First-principles data

## TaMoC2 in P4/mmm
DFT (r2SCAN) results
ΔH_f: -0.3 eV per atom

## Sc4CuBi2 in P-4m2
r²SCAN+rVV10 results
remark: the magnetic order is undecided
maximum local magnetic moment: 0.40 Bohr magnetons
magnetization: 0.08 T
magnitude of the spin polarisation of the Fermi-level density of states: 13 %
min(E_non-FM) − E_FM: 2 meV per magnetic atom

## rhombohedral W2Ni3P in R-3m
DFT (r2SCAN) results
remark: the magnetic order is undecided
magnetization M: 0.2 μB/atom

## Ti5Re2B6 in Cmmm
DFT (r2SCAN) results
incompressibility: 260 GPa